First-principles data

compound  symmetry  theory  formation energy per atom [eV/atom]
Na3PtO4  P2/c  r2SCAN meta-GGA  -1.31
Fe4O5  Cmcm  PBE0  -1.61
Cr5Ga  Cmmm  r2SCAN meta-GGA  -0.03
orthorhombic MnCoSi  -  r2SCAN meta-GGA  -0.46